Calculated properties

Calculations on maldonite (Au2Bi) (at p = 1 GPa) with DFT-LDA yield a density of states within about 0.2 eV of the Fermi level of 0.226 states/eV per atom.

With revPBE, we obtain for trigonal Hf2TaC3 (space group P-3m1) (fixed Hf2ZrC3 cell) a density of states within about 0.2 eV of the Fermi level of 0.234 states/eV per atom.

Calculations on cubic PbGe (space group F-43m) (fixed SnGe cell) with DFT (PBE) yield a density of states within about 0.2 eV of the Fermi level of 0.148 states/eV per atom.

With DFT (PBE), we obtain for TaVS5 (space group Pm) a density of states within about 0.2 eV of the Fermi level of 0.470 states/eV per atom.